Simulation summary

Calculations on an O atom (bonded to 2 Ga and 1 Zn; 2.79 Å from the defect) at an O vacancy holding one H (charge -1; as H on metal; the missing O was bonded to 1 In, 2 Ga and 1 Zn; nearest metals Ga at 1.8 Å, In at 2.5 Å, Ga at 2.5 Å, Zn at 2.7 Å and Zn at 2.9 Å) in InGaZnO4 in a low-density amorphous state at 5.53 g/cm³ with r²SCAN (remark: not checked against measurements; a learned potential made the glass; it may ionize in a larger cell; metals trap two of the electrons, and in HSE06 such forms are almost never as stable as charge +1; includes a lasting rearrangement of the glass; without the cell's charged background, about 0.2 eV higher per unit of positive charge; with the core hole its sign may differ) yield an initial-state oxygen 1s core-electron binding energy minus its mean value in the film without defects of 0.17 eV and an O 1s binding energy shift in the initial-state approximation, relative to the same atom without the defect of 0.08 eV.